DFT results

We ran r2SCAN+rVV10 on RhAuBi4 (C2/c) and found that its mean Bader basin volume V_Bader of Rh is 18.4 Å³, its mean Bader basin volume V_Bader of Au is 26.4 Å³ and its mean Bader basin volume V_Bader of Bi is 28.2 Å³. We ran r²SCAN on Sc4CuZn (P4/mmm) and found that its mean Bader basin volume V_Bader of Sc is 15.9 Å³, its mean Bader basin volume V_Bader of Cu is 25.9 Å³ and its mean Bader basin volume V_Bader of Zn is 27.2 Å³. When Sr2PtSb2 (C2/m) is calculated with r2SCAN+rVV10, the mean Bader basin volume V_Bader of Sr is 20.2 Å³, the mean Bader basin volume V_Bader of Pt is 31.2 Å³ and the mean Bader basin volume V_Bader of Sb is 37.4 Å³. When Ta5Zn (P4/mmm) is calculated with r²SCAN, the mean Bader basin volume V_Bader of Ta is 17.7 Å³ and the mean Bader basin volume V_Bader of Zn is 15.4 Å³. We ran r²SCAN on Sc2Al (P63/mmc) and found that its mean Bader basin volume V_Bader of Sc is 14.1 Å³ and its mean Bader basin volume V_Bader of Al is 35.7 Å³. When TlNBr (P21/c) is calculated with r2SCAN+rVV10, the mean Bader basin volume V_Bader of Tl is 34.0 Å³, the mean Bader basin volume V_Bader of N is 18.7 Å³ and the mean Bader basin volume V_Bader of Br is 37.5 Å³. We ran r²SCAN on RhAgIn2 (P4/mmm) and found that its mean Bader basin volume V_Bader of Rh is 18.6 Å³, its mean Bader basin volume V_Bader of Ag is 19.6 Å³ and its mean Bader basin volume V_Bader of In is 17.3 Å³. We ran r²SCAN on Co5Ni2Rh (Pmmn) and found that its mean Bader basin volume V_Bader of Co is 10.6 Å³, its mean Bader basin volume V_Bader of Ni is 10.7 Å³ and its mean Bader basin volume V_Bader of Rh is 14.5 Å³.